Crystal; Case; Method; Remark; Result
amorphous SiO2 with 4.1 OH per nm²; "reaction EtSH → SEt* + H* (by S-H scission, opening one of the surface's Si-O bonds; EtSH = ethanethiol), 1.45 nm² cell"; HSE06-D3(BJ)//r2SCAN+rVV10; "r2SCAN+rVV10 missed its lab check on barriers; a lower path may exist; one patch of a glass that a learned potential made; the slab has a lower form"; "barrier height measured from the adsorbed state 1.85 eV; E_TS − E(separated reactants) 0.95 eV"
dimer-reconstructed Si(100)-(2×1) surface with each dimer atom capped by one F; etch step F2(g) → F (on a further Si and a further Si) + F (on its neighbour Si), with the surface's Si-Si parted (the first reaction of F2 near the Si-Si dimer bond of (*Si)2(*SiF)SiF), 1.18 nm^2 surface supercell; r2SCAN+rVV10; "this method missed its lab check on barriers; another bond may react more easily; no saddle was found; the barrier from the intact adsorbed state is unknown"; barrier height measured from the initial state of the reaction path 0.00 eV